DFT results

* Sc₂YN₃(1 0 0) slab [Pmmn, #59], 8.1 Å thick: HISS E_vac − E_CBM 2.18 eV
* BeCN2 [I-42d], (110) surface, 13.6 Å film: GGA-PBEsol E_vac − E_CBM 2.50 eV
* Sn3As2S6 [P-3], (10-11) surface, 4.4 Å film: HSE E_vac − E_CBM 3.77 eV
* GaAlNP [P3m1], (11-20) surface, 7.0 Å film: HSE06+D3(BJ) E_vac − E_CBM 3.82 eV
* TiGeO4 [P21/c], (001) surface, 9.8 Å film: r2SCAN+rVV10 E_vac − E_CBM 4.73 eV
* VBiO₄(1 0 0) slab [C2, #5], 9.5 Å thick: r²SCAN E_vac − E_CBM 4.81 eV
* MgKSbCl₆(112̄0) slab [P312, #149], 10.0 Å thick: SCAN+rVV10 E_vac − E_CBM 3.66 eV
* HgPb2Br4 [C2/m], (001) surface, 21.7 Å film: r²SCAN E_vac − E_CBM 4.43 eV
* SnCdPb₂Se₄(112̄0) slab [R3m, #160], 4.2 Å thick: SG4 E_vac − E_CBM 3.30 eV
* AlGaN₂(0 1 0) slab [Pna2₁, #33], 9.4 Å thick: LAK E_vac − E_CBM 3.08 eV
* CoCl₃ [P3̄1m, #162], sheet, 4 monolayers: r2SCAN+rVV10 E_vac − E_CBM 5.47 eV
* PbCs₂Br₄(1 0 0) slab [C2/m, #12], 6.2 Å thick: HISS+SOC E_vac − E_CBM 2.19 eV
* Al₂CS(1 1 0) slab [I4̄2d, #122], 7.1 Å thick: GGA-PBEsol E_vac − E_CBM 3.80 eV
* BiSnSbTe₄ [P2/m, #10], sheet, 2 monolayers: HISS E_vac − E_CBM 4.24 eV
* Rb₄FrH₅(1 0 0) slab [Immm, #71], 6.4 Å thick: HISS E_vac − E_CBM 0.88 eV
* Pt₃S₂Te₃Se, sheet: LDA (remark: doubtful) E_vac − E_CBM 4.75 eV
* CuAgS(1 0 0) slab [Pnma, #62], 11.9 Å thick: BLYP+D3 E_vac − E_CBM 2.63 eV
* ZrRb₂Br₆(1 1 1) slab [Fm3̄m, #225], 12.3 Å thick: GGA-PBEsol E_vac − E_CBM 3.56 eV
* Cd₅Se₄Te(1 0 0) slab [I4̄, #82], 19.5 Å thick: GGA-PBEsol E_vac − E_CBM 4.95 eV
* Ca₃N₂(0 0 1) slab [C2/m, #12], 15.1 Å thick: HSE E_vac − E_CBM 2.64 eV
* CdBa₂P₂(1 0 0) slab [Cmc2₁, #36], 8.9 Å thick: r²SCAN E_vac − E_CBM 2.33 eV
* Bi3GaO6 [P21/c], (001) surface, 16.2 Å film: LDA (remark: doubtful: the cells may differ in a second way, such as a distortion that only some of them made, so their differences needn't come from the stated change) E_vac − E_CBM 3.10 eV
* ReOF₂, sheet: HSE E_vac − E_CBM 7.33 eV
* HgBa₂AsSb(0 1 0) slab [P2₁/m, #11], 7.1 Å thick: optB88-vdW E_vac − E_CBM 3.25 eV
* PrCsS₂(112̄0) slab [R3̄m, #166], 4.2 Å thick: GGA-PBEsol E_vac − E_CBM 3.04 eV
* SnIn₂TeO₈(0 1 0) slab [Cmmm, #65], 3.5 Å thick: r²SCAN E_vac − E_CBM 5.36 eV
* ZrHf₃Se₆Te₂ [Cm, #8], sheet, 2 monolayers: HISS+SOC E_vac − E_CBM 4.86 eV
* RuRbF₆, (11-20) film, ~8 Å thick, outermost F replaced by Cl: r²SCAN E_vac − E_CBM 6.43 eV
* CdAuKS₂(0 1 0) slab [P2/c, #13], 10.7 Å thick: vdW-DF-C09 E_vac − E_CBM 2.80 eV
* CsLi2BiBr6 [R-3], (11-20) surface, 3.5 Å film: r2SCAN+rVV10 E_vac − E_CBM 5.29 eV
* GaInS₂Se(0 1 0) slab [Cm, #8], 7.6 Å thick: TM E_vac − E_CBM 4.09 eV
* Hg₂MgSSe₂(0 1 0) slab [Cmc2₁, #36], 3.6 Å thick: HLE16 E_vac − E_CBM 4.76 eV